Computed values

According to PET-OMAD-S (machine-learned potential), MgGeSbAs (I212121, #24) has a formation enthalpy of -0.12 eV/atom.
According to r2SCAN+D3(BJ), CuHg2GaS4 (I-4, #82) has a formation enthalpy of -0.52 eV/atom.